First-principles data

Crystal	Space group	Case	Functional	Remark	Specific surface energy [J/m^2]
(100) tetragonal Cu2CdSiS4 surface	I-42m	10.8 Å slab	LDA	-	1.06
CdAs2	Pna21	(110) surface, 9.9 Å film	PET-OMAD-S+D3(BJ) (machine-learned potential)	-	0.64
(11-20) trigonal NaRhS2 surface	P-3m1	5.4 Å slab	rSCAN	doubtful: it includes the strain energy of another functional's geometry	1.12
(0001) hexagonal VRh3 surface	P63/mmc	8.5 Å slab	HSE06	doubtful: it includes the strain energy of another functional's geometry	2.58
Sc4InC2S	P-6m2	(11-20) surface, 6.7 Å film	HSE06	doubtful: it includes the strain energy of another functional's geometry	1.55
(001) K2NiF4-type Ca2SiO4 surface	-	5.8 Å slab	MACE-MPA-0 (machine-learned potential)	-	0.76
(010) monoclinic Cs2OsO2F4 surface	C2/m	12.6 Å slab	HSE06	-	0.26
(010) orthorhombic LaCuO3 surface	Ama2	12.7 Å slab	r2SCAN+rVV10	-	1.22
Mg4YPt2	P42/mnm	(001) surface, 8.9 Å film	r²SCAN	-	1.13
Au5Ag2	C2/c	(110) surface, 9.3 Å film	PBEsol	-	1.16
(001) orthorhombic Ti3MoIr surface	Cmcm	8.8 Å slab	PBEsol	-	2.44
(001) tetragonal TmAu2 surface	I4/mmm	4.5 Å slab	SevenNet-l3i5 (machine-learned potential)	-	0.96
Ba9In4	I4/m	(101) surface, 5.4 Å film	PBEsol	-	0.37
Ba3Se2Po	P-3m1	(11-20) surface, 9.5 Å film	optB88-vdW	doubtful: it includes the strain energy of another functional's geometry	0.67
(11-20) hexagonal NaICl2 surface	P63/mmc	10.9 Å slab	r2SCAN+rVV10	doubtful: it includes the strain energy of another functional's geometry	0.18
Hg3SeTe2	I-4m2	(100) surface, 4.5 Å film	rSCAN	doubtful: it includes the strain energy of another functional's geometry	0.12
(10-10) hexagonal Ca2Cu3Zn surface	P63/mmc	4.6 Å slab	r²SCAN	-	0.72
(110) cubic VMnFeCo surface	F-43m	4.0 Å slab	AM05	doubtful: it includes the strain energy of another functional's geometry	2.91
EuIrSn2	Cmcm	(001) surface, 3.7 Å film	PBEsol	-	1.16
MgY2Sc	P4/mmm	(110) surface, 7.4 Å film	PBEsol	-	1.08
(11-20) hexagonal Co3NiCu2 surface	P-6m2	4.9 Å slab	PET-OMat-S (machine-learned potential)	-	2.21
MoCr4	I4/m	(100) surface, 9.7 Å film	LDA	doubtful: it includes the strain energy of another functional's geometry	3.55
(100) orthorhombic HfIrGe surface	Pnma	6.5 Å slab	HSE06	doubtful: it includes the strain energy of another functional's geometry	2.05
TiAg2	P6/mmm	(10-11) surface, 6.7 Å film	HISS	doubtful: it includes the strain energy of another functional's geometry	1.18
(100) tetragonal BaMgAu2Zn surface	I-4m2	4.3 Å slab	PET-OMAD-S (machine-learned potential)	-	0.70
(10-11) rhombohedral Y3Se2 surface	R-3c	5.7 Å slab	PET-OMat-S (machine-learned potential)	-	0.66
(010) orthorhombic FeGaGe surface	Fddd	6.4 Å slab	PET-OMat-S (machine-learned potential)	-	1.15
IrRh2Co4	C2/m	(100) surface, 8.5 Å film	r²SCAN	doubtful: it includes the strain energy of another functional's geometry	2.26
Mg4SnSb	P4/mmm	(101) surface, 11.8 Å film	BEEF-vdW	doubtful: it includes the strain energy of another functional's geometry	0.48
Pd6ZnSi	I4/mmm	(100) surface, 8.1 Å film	rev-vdW-DF2	doubtful: it includes the strain energy of another functional's geometry	1.55
(10-10) hexagonal Hf3Ti3GeSi2 surface	P-62m	18.1 Å slab	vdW-DF2	doubtful: it includes the strain energy of another functional's geometry	2.05
(010) monoclinic BaWN3 surface	C2/m	3.9 Å slab	MACE-MPA-0+D3(BJ) (machine-learned potential)	-	0.89